First-principles data

FeGaF₆ (space group #148) by r2SCAN+U → E_form -2.8 eV/atom